Simulation summary

r²SCANh gives GaTi2TaO8 (gallium titanium tantalum oxide) (P2_1/m) a computed band gap of 3.33 eV. DFT-r2SCAN gives CaRu2O5 (calcium ruthenium oxide) (Pnma) a computed band gap of 0.08 eV. r²SCAN+rVV10 gives Cu4SnTe4 (copper tin telluride) (R3m) a computed band gap of 0.00 eV. DFT-HSE06 predicts that BiAg2IO6 (C2/m) has a computed band gap of 2.33 eV.